alpha-Al₂O₃, V_O-N_O complex, charge +3, atom: Al with 3 O at 1.75 to 1.76 Å and 1 N at 1.80 Å, 1.8 Å from the defect | r2SCAN ΔSCF (remark: such values missed their lab check, which had only other elements) | ΔE_B(Al 2p) relative to the perfect crystal 0.73 eV | initial-state contribution to the Al 2p core-level shift relative to the perfect crystal 0.71 eV | final-state term of the Al 2p CLS (referenced to the defect-free bulk) 0.02 eV